At the HSE06 level, copper indium tungsten oxide (CuInW2O8) (C2/c) shows a theoretical band gap of 1.5 eV.